Simulation summary

formula	symmetry	method	mass per unit volume [g/cm^3]	signed distance to the hull of all other phases (positive above) [meV per atom]	atomisation energy per atom [eV/atom]
Li2Cd2O3	R-3m, No. 166	r2SCAN	6.20	0	3.53